First-principles data

According to DFT (PBEsol), wurtzite SiGe (space group P63mc) (+3.6% biaxial strain in the (0001) plane, other dimensions held) has an energy relative to the unstrained cell of 33.32 meV/atom and a mean in-plane stress, positive in tension of 6.336 GPa.

At the PBE+D3(BJ) level, sulphotsumoite (Bi3Te2S) ((0001) in-plane biaxial strain of -1.6%) shows an energy relative to the unstrained cell of 3.622 meV/atom and a mean in-plane stress, positive in tension of -1.181 GPa.

According to DFT (PBE), 2H delafossite CuGaO2 ((0001) in-plane biaxial strain of -1.5%) has an energy relative to the unstrained cell of 4.675 meV/atom and a mean in-plane stress, positive in tension of -4.187 GPa.

At the SevenNet-0 (machine-learned potential) level, an atomically thin sheet of TaS2 (biaxially strained in plane by +1%) shows an energy relative to the unstrained cell of 1.769 meV/atom and a mean in-plane stress, positive in tension of 0.836 N/m.

At the SevenNet-l3i5 (machine-learned potential) level, FeNiO2 (space group C2/m, monoclinic) (uniaxial strain ∥ [010]: -0.5%) (remark: doubtful: it relaxed to a cell whose proportions differ from the given one's by over 8%) shows an energy relative to the unstrained cell of 0.131 meV/atom and a uniaxial stress, positive in tension of -0.833 GPa.

At the MACE-MPA-0 (machine-learned potential) level, Ti3Cu2Al2 (space group I4mm) (-4.5% biaxial strain in the (001) plane, other dimensions held) shows an energy relative to the unstrained cell of 56.90 meV/atom and a mean in-plane stress, positive in tension of -15.25 GPa.

At the DFT-LDA level, B20 CoGe (space group P213) (+1.8% shear strain between [001] and [110]) shows an energy relative to the unstrained cell of 1.175 meV/atom and a shear stress of 1.790 GPa.

According to DFT (PBEsol), CoNiAl (space group P3m1) (-2.25% biaxial strain in the (10-10) plane) (remark: doubtful) has an energy relative to the unstrained cell of 11.20 meV/atom.

At the MACE-MPA-0 (machine-learned potential) level, InGa2AlO6 (space group R3, rhombohedral) (uniaxial strain ∥ [1-100]: -3%) shows an energy relative to the unstrained cell of 7.458 meV/atom and a uniaxial stress, positive in tension of -7.776 GPa.

According to PET-MAD-S 1.6 (machine-learned potential), ZrTi3N4 (space group Cmmm, orthorhombic) ((001) in-plane biaxial strain of -0.8%) has an energy relative to the unstrained cell of 2.027 meV/atom and a mean in-plane stress, positive in tension of -3.941 GPa.

According to AM05, an atomically thin sheet of PbZnTe2 (biaxially strained in plane by -0.5%) has an energy relative to the unstrained cell of 0.056 meV/atom and a mean in-plane stress, positive in tension of -0.292 N/m.

At the MACE-MPA-0 (machine-learned potential) level, Pd2TeSe3 (space group P21, monoclinic) (+2.4% biaxial strain in (010), no Poisson relaxation) shows an energy relative to the unstrained cell of 9.326 meV/atom and a mean in-plane stress, positive in tension of 2.664 GPa.

At the GFN1-xTB (tight binding) level, InGaAlAs3 (space group P3m1, trigonal) (+1.5% [11-20] uniaxial strain, lateral dimensions fixed) shows an energy relative to the unstrained cell of 1.532 meV/atom and a uniaxial stress, positive in tension of 1.363 GPa.

At the DFT (PBE) level, a sheet of ZrMoS4 (+1% biaxial strain in its plane) shows an energy relative to the unstrained cell of 2.792 meV/atom and a mean in-plane stress, positive in tension of 1.220 N/m.

According to SevenNet-0 (machine-learned potential), Nb4SiCN2 (space group C2/m, monoclinic) (+4.5% biaxial strain in (001), no Poisson relaxation) has an energy relative to the unstrained cell of 72.06 meV/atom and a mean in-plane stress, positive in tension of 17.23 GPa.

According to PET-OMat-S (machine-learned potential), IrCoGeSi (space group P21, monoclinic) (uniaxial strain ∥ [100]: -1.5%) has an energy relative to the unstrained cell of 1.556 meV/atom and a uniaxial stress, positive in tension of -2.533 GPa.